## MgV4AlC2 (P-6m2), (11-20) surface, 4.4 Å film
r²SCAN results
surface energy σ: 2.55 J/m^2

## face-centered tetragonal In, Au at a substitutional site, 1 out of 32
rMS-RPBEl results
remark: doubtful: it includes the strain energy of another functional's geometry
ΔE_sub: -0.03 eV

## Ir6CoGa5 (Immm)
MACE-MPA-0 (machine-learned potential) results
incompressibility: 243 GPa

## orthorhombic V₂O₅ (Pmmn), Se substituting for O (1-fold site), 1 out of 20
HSE results
theoretical widest gap in the density of states around E_F: 2.004 eV
theoretical energy separation between the highest filled and lowest empty states: 2.004 eV
measured: undoped V2O5 (orthorhombic, Pmmn): optical gap = 2.2 eV (single crystal, optical absorption edge)

## Ni4ZnO5 (C2/m)
r²SCAN results
remark: not the ground state
theoretical band gap: 1.33 eV

## Cd2Ta2O7 (C2/m)
HSE06+BSE results
median energy of optical excitations: 7.853 eV

## YInGaN₃ (yttrium indium gallium nitride), film with its surfaces parallel to the (100) planes, roughly 11 angstroms thick, using the ordered phase's crystallographic axes, outermost nitrogen atoms replaced by antimony
AM05 results
theoretical minimum direct band gap: 0.776 eV

## Y8C3N (R-3m)
GGA-PBEsol results
elastic stiffness coefficient c33: 115.6 GPa
elastic stiffness coefficient c44: 13.93 GPa
polycrystalline Poisson's ratio ν (Hill average): 0.304

## Ca₂PbI₆ (calcium lead iodide) (P-31m), atomically thin sheet, 2 layers thick
vdW-DF3-opt1 results
valence band maximum below the vacuum level: 6.60 eV

## CaSnP₂O₈ (C2/m)
AK13 results
conduction-band effective mass: 1.15 m₀

## LaRu₂Ge₂ (lanthanum ruthenium germanide) (I4/mmm)
HSE12s results
theoretical band gap: 0.00 eV

## intermetallic IrNiAg₅ (Cm)
GGA-PBEsol results
V/N: 15.3 Å³/atom

## intermetallic Nb₃WMo₂ (Cmmm), neutral Nb-on-Mo antisite, 24-atom supercell
BEEF-vdW results
electronic density of states near the Fermi level (within about 0.4 eV): 0.771 states/eV per atom

## intermetallic Ta₅Nb₂, film with its surfaces parallel to the (101) planes, film thickness ~10 Å, {710}-oriented with respect to the parent cubic axes, W in place of the outermost Ta
HSE results
electronic density of states near the Fermi level (within about 0.2 eV): 0.743 states/eV per atom

## MnGeTe₃ (R-3)
HSE12 results
largest local spin magnetic moment μ_spin: 4.499 μ_B

## MgLaAu4Zn2 (R-3m), neutral Mg vacancy, 32-atom cell, from the pure elements
r²SCAN+SOC results
remark: doubtful: it includes the strain energy of another functional's geometry
ΔE_f: 1.33 eV

## Cd₆STe₅ (C222)
B3LYP results
theoretical widest gap in the density of states around E_F: 1.748 eV
theoretical energy separation between the highest filled and lowest empty states: 1.748 eV

## intermetallic Ti₄CoBi₂(101) slab (I4/mcm), 10.9 Å thick film
vdW-DF3-opt1 results
work function: 3.95 eV

## BeHg₄Te₅ (beryllium mercury telluride) (I-4)
r²SCAN results
heat of formation: -0.24 eV atom⁻¹

## LaNiO2 (P4/mmm), Sn substituting for Ni, 1 in 8
PBEsol+DMFT results
highest long-lived on-site d-electron moment in the paramagnetic (PM) phase: 0.928 μ_B
instantaneous d-shell moment (maximum over sites): 1.128 μ_B

## CsKSe (P4/nmm)
GGA-PBEsol results
Hill shear modulus: 7.07 GPa
Young's modulus (Voigt–Reuss–Hill average): 18.51 GPa
elastic stiffness coefficient c11: 27.01 GPa
elastic stiffness coefficient c12: 6.28 GPa
elastic stiffness coefficient c13: 13.07 GPa
elastic stiffness coefficient c33: 28.21 GPa

## intermetallic IrNi₃(110) slab (P4/mmm), 5.5 Å thick film
GGA-PBEsol results
net magnetization: 0.38 μB/atom

## Sr₂ScIr₄Ge₃ (strontium scandium iridium germanide) (P-4m2)
r²SCAN results
electronic density of states near the Fermi level (within about 0.4 eV): 0.432 states/eV per atom

## Zn2WO4 (C2/c), (001) surface, 10.8 Å film
WC results
remark: doubtful: the cells may differ in a second way, such as a distortion that only some of them made, so their differences needn't come from the stated change
valence band maximum below the vacuum level: 4.84 eV